First-principles data

- YPSe2S2 [P-1]: r²SCAN+rVV10 and r²SCAN strongest infrared line 588 cm-1, strongest infrared line's intensity 443 km/mol, total infrared intensity 1615 km/mol, highest polar longitudinal frequency 611 cm-1